Within PBE+U, CuGaW2O8 (space group #3) is found to have a computed minimum direct band gap of 0.932 eV.

ordered In0.125Ga0.625Al0.25N (space group #119) was studied in PBE0@PBE, where its computed minimum direct band gap equals 3.618 eV.

InAlO3 (space group #74) was studied in HSE06@PBE, where its computed minimum direct band gap equals 3.272 eV.

Within HSE06 hybrid DFT, InBNP (space group #156) (-2.4% (0001) biaxial strain) is found to have a computed minimum direct band gap of 0.593 eV.

AgCl (space group #221) was studied in DFT (PBEsol), where its computed minimum direct band gap equals 2.273 eV. In experiments on AgCl (Fm-3m), the smallest direct gap is 5.15 eV.

Within r2SCAN+rVV10, Sc2GaAl3N6 (space group #8) (uniaxial strain ε = +2% along [001]) is found to have a computed minimum direct band gap of 3.622 eV.

Li2NbTaO6 (space group R3) was studied in PBE0@PBE, where its computed minimum direct band gap equals 6.754 eV.

rutile TiO2 (uniaxial strain ε = -2% along [100]) was studied in HSEsol, where its computed minimum direct band gap equals 3.336 eV. Experiment gives unstrained TiO2 (rutile, P42/mnm) a smallest direct gap of 3.2 eV.

MoSeTe (space group P3m1) was studied in LDA (VWN), where its computed minimum direct band gap equals 0.736 eV.

Within GW (G₀W₀@PBE), Sn2S3Se (space group P3m1) (at 0.5 GPa) is found to have a computed minimum direct band gap of 1.602 eV.

Within HSE06@PBE, ordered GaTe0.25Se0.75 (space group #156) ([1-100] axis strained by -2.25%, remaining dimensions unchanged) is found to have a computed minimum direct band gap of 1.132 eV.

RbH8InN4 (space group #85) was studied in r2SCAN meta-GGA, where its computed minimum direct band gap equals 3.149 eV.